| Formula | Method | Remark | Result |
|---|---|---|---|
| a single Rh adatom on Ru(10-10) | transition-state theory on r2SCAN+rVV10 with PBEsol's prefactor | this method missed its lab check on barriers; the slab's magnetism may be an artefact | hopping rate per path in the easiest direction at 25 °C 15000 s⁻¹; hopping rate per path in the easiest direction at 100 °C 820000 s⁻¹; hopping rate per path in the easiest direction at 250 °C 7.9e+07 s⁻¹; hopping rate per path in the easiest direction at 400 °C 9.9e+08 s⁻¹ |
| a single Ru adatom on Cu(100) | transition-state theory on r2SCAN+rVV10 | this method missed its lab check on barriers | hopping rate per path in the easiest direction at 25 °C 1.8 s⁻¹; hopping rate per path in the easiest direction at 100 °C 540 s⁻¹; hopping rate per path in the easiest direction at 250 °C 360000 s⁻¹; hopping rate per path in the easiest direction at 400 °C 1.3e+07 s⁻¹ |
| single Cu adatom on W(110) with Ge in a quarter of its top layer | transition-state theory on PBEsol with r2SCAN+rVV10's prefactor | not checked against measurements; the added element's arrangement is assumed | hopping rate per path in the easiest direction at 25 °C 96 s⁻¹; hopping rate per path in the easiest direction at 100 °C 11000 s⁻¹; hopping rate per path in the easiest direction at 250 °C 2.5e+06 s⁻¹; hopping rate per path in the easiest direction at 400 °C 5.1e+07 s⁻¹ |
| a single In adatom on Mo(110) | transition-state theory on r2SCAN+rVV10 | this method missed its lab check on barriers | hopping rate per path in the easiest direction at 25 °C 2.6e+07 s⁻¹; hopping rate per path in the easiest direction at 100 °C 2.4e+08 s⁻¹; hopping rate per path in the easiest direction at 250 °C 3.2e+09 s⁻¹; hopping rate per path in the easiest direction at 400 °C 1.3e+10 s⁻¹ |
| single Au atom adsorbed on Pd(111) | transition-state theory on PBEsol | the same calculation in r2SCAN+rVV10 missed its lab check on barriers | hopping rate per path in the easiest direction at 25 °C 6.3e+09 s⁻¹; hopping rate per path in the easiest direction at 100 °C 1.8e+10 s⁻¹; hopping rate per path in the easiest direction at 250 °C 6.3e+10 s⁻¹ |
| Rh self-adatom on Rh(111) with 25 at.% Ge in the outermost layer | transition-state theory on PBEsol | not checked against measurements; the added element's arrangement is assumed | hopping rate per path in the easiest direction at 25 °C 56 s⁻¹; hopping rate per path in the easiest direction at 100 °C 8100 s⁻¹; hopping rate per path in the easiest direction at 250 °C 2.4e+06 s⁻¹; hopping rate per path in the easiest direction at 400 °C 5.5e+07 s⁻¹ |
| single Cu atom adsorbed on Ni(100) | transition-state theory on RPBE | the same calculation in r2SCAN+rVV10 missed its lab check on barriers | hopping rate per path in the easiest direction at 25 °C 22000 s⁻¹; hopping rate per path in the easiest direction at 100 °C 960000 s⁻¹; hopping rate per path in the easiest direction at 250 °C 7e+07 s⁻¹; hopping rate per path in the easiest direction at 400 °C 7.6e+08 s⁻¹ |
| individual manganese atom adsorbed on Si(111) whose outermost atoms are each terminated by one hydrogen atom | transition-state theory on r2SCAN+rVV10 | this method missed its lab check on barriers; the adatom is metastable, as it's lower once it enters or rearranges the surface; may depend on the cell and k-mesh | hopping rate per path in the easiest direction at 25 °C 2.5e+08 s⁻¹; hopping rate per path in the easiest direction at 100 °C 1.8e+09 s⁻¹; hopping rate per path in the easiest direction at 250 °C 1.7e+10 s⁻¹; hopping rate per path in the easiest direction at 400 °C 5.8e+10 s⁻¹ |
| single Mo atom adsorbed on Ta(110) | transition-state theory on r2SCAN+rVV10 | this method missed its lab check on barriers | hopping rate per path in the easiest direction at 25 °C 110 s⁻¹; hopping rate per path in the easiest direction at 100 °C 13000 s⁻¹; hopping rate per path in the easiest direction at 250 °C 3.2e+06 s⁻¹; hopping rate per path in the easiest direction at 400 °C 6.8e+07 s⁻¹ |
| single Cu atom adsorbed on Ir(111) | transition-state theory on PBEsol with r2SCAN+rVV10's prefactor | the same calculation in r2SCAN+rVV10 missed its lab check on barriers; only a scale, as the barrier is under 3 kT | hopping rate per path in the easiest direction at 400 °C 1.4e+11 s⁻¹ |
| Rh/InAs(110) (single adatom, bare surface) | transition-state theory on HSE06//r2SCAN+rVV10 with r2SCAN+rVV10's prefactor | the same calculation in r2SCAN+rVV10 missed its lab check on barriers; the adatom is metastable, as it's lower once it enters or rearranges the surface; it lies within the top layers, so is no ordinary adatom | hopping rate per path in the easiest direction at 25 °C 7500 s⁻¹; hopping rate per path in the easiest direction at 100 °C 370000 s⁻¹; hopping rate per path in the easiest direction at 250 °C 3.1e+07 s⁻¹; hopping rate per path in the easiest direction at 400 °C 3.6e+08 s⁻¹ |
| Co/MgO(100) (single adatom, bare surface) | transition-state theory on rev-vdW-DF2 | the same calculation in r2SCAN+rVV10 missed its lab check on barriers; the prefactor is assumed, and may be tenfold off | hopping rate per path in the easiest direction at 25 °C 4500 s⁻¹; hopping rate per path in the easiest direction at 100 °C 380000 s⁻¹; hopping rate per path in the easiest direction at 250 °C 6.7e+07 s⁻¹; hopping rate per path in the easiest direction at 400 °C 1.2e+09 s⁻¹ |
| single Fe atom adsorbed on clean TiN(111) with Ti as the outermost layer | transition-state theory on RPBE with rev-vdW-DF2's prefactor | the same calculation in r2SCAN+rVV10 missed its lab check on barriers; functionals disagree on its spin; the slab's magnetism may be an artefact | hopping rate per path in the easiest direction at 25 °C 1.4e+10 s⁻¹; hopping rate per path in the easiest direction at 100 °C 3.9e+10 s⁻¹ |
| single Pt adatom on Ag_1ML/Pt(111) (pseudomorphic) | transition-state theory on RPBE with PBEsol's prefactor | not checked against measurements; the added element's arrangement is assumed; only a scale, as the barrier is under 3 kT | hopping rate per path in the easiest direction at 25 °C 1.6e+11 s⁻¹; hopping rate per path in the easiest direction at 100 °C 2.6e+11 s⁻¹; hopping rate per path in the easiest direction at 250 °C 4.5e+11 s⁻¹; hopping rate per path in the easiest direction at 400 °C 6e+11 s⁻¹ |
| Rh/NiAl(110) (single adatom, bare surface) | transition-state theory on rev-vdW-DF2 with r2SCAN+rVV10's prefactor | the same calculation in r2SCAN+rVV10 missed its lab check on barriers | hopping rate per path in the easiest direction at 25 °C 16000 s⁻¹; hopping rate per path in the easiest direction at 100 °C 750000 s⁻¹; hopping rate per path in the easiest direction at 250 °C 5.9e+07 s⁻¹; hopping rate per path in the easiest direction at 400 °C 6.6e+08 s⁻¹ |
| a single Al adatom on Au(111) | transition-state theory on PBEsol with r2SCAN+rVV10's prefactor | the same calculation in r2SCAN+rVV10 missed its lab check on barriers | hopping rate per path in the easiest direction at 25 °C 1.1e+11 s⁻¹ |